orthorhombic MgSiN2 (Pna21), (100) slab, film thickness 13.2 Å by PBE => conduction band minimum below the vacuum level 2.52 eV
orthorhombic Bi2Se3 (Pnma), (100) slab, film thickness 11.7 Å by PBE => IP 5.37 eV
orthorhombic ordered W0.5Mo0.5S0.5Se1.5 (Pmn21), atomically thin sheet, 4-layer by r2SCAN+D3(BJ) => direction-averaged hole mass mh (harmonic mean) 1.089 m0
Fe3Ni2, film with its surfaces parallel to the (001) planes, ~13 Å slab cut parallel to {100} of the tetragonal parent structure, with Pt occupying the outermost Ni sites by LDA => magnetic moment per atom 1.68 μB per atom